PBE0 run on Hf₃GeO₈ in P-43m, cubic finished: calculated band gap = 6.80 eV
r²SCAN run on TlGaS₂ (thallium gallium sulfide), 2D slab, biaxial strain ε∥ = +2% (remark: doubtful) finished: electron affinity = 5.59 eV